DFT results

[rVV10] monoclinic SbO2IF8 (space group P21/c), external pressure of 6 GPa: lowest optical phonon at the zone centre (negative if imaginary) = 63.62 cm⁻¹
[SevenNet-0 (machine-learned potential)] orthorhombic W-Mo-Co-Al compound WMoCo3Al3 (space group Pmm2): lowest optical phonon at the zone centre (negative if imaginary) = -26.71 cm⁻¹
[GGA-PBEsol] orthorhombic Al-Cd compound Al5Cd (space group Pmma): lowest optical phonon at the zone centre (negative if imaginary) = 34.12 cm⁻¹
[EAM (force field)] rhombohedral Co-Ag-Cu-Au compound Co3AgCu2Au2 (space group R3m): lowest optical phonon at the zone centre (negative if imaginary) = 62.92 cm⁻¹